* densified amorphous SiO<sub>2</sub> network, one NO molecule, at one cell's bottleneck, in a ring of 8 Si and 8 O atoms, centred 1.93 Å from the nearest atom of the undisturbed glass, closest contact O to O 2.39 Å, at the transition state: r2SCAN+rVV10 (remark: the glass is a bond-switching model; the search can miss sites where the gas takes an electron or reacts) sum of the net Bader charges of the molecule's atoms -0.04 e, integrated spin density on the molecule divided by the free-molecule value 0.95, bond length r of the molecule 1.164 angstrom, displacement of the most displaced atom of the amorphous host 0.53 angstrom, glass deformation energy E<sub>def</sub> 0.47 eV
* porous OSG low-k dielectric (SiCOH) with Si:CH3 = 3:2 (represented by Si<sub>27</sub>C<sub>18</sub>O<sub>45</sub>H<sub>54</sub>), one H2 molecule, at one cell's lowest site, centred 3.03 Å from the nearest atom of the undisturbed glass, closest contact H to O 2.82 Å, at rest: r2SCAN+rVV10 (remark: the glass is a bond-switching model) sum of the net Bader charges of the molecule's atoms 0.00 e, bond length r of the molecule 0.745 angstrom, displacement of the most displaced atom of the amorphous host 0.07 angstrom, glass deformation energy E<sub>def</sub> 0.00 eV